Formula	Symmetry	Functional	Volume [Å³/atom]
Ag3Hg2In3Te8	P-4, No. 81	r²SCAN+rVV10	33.9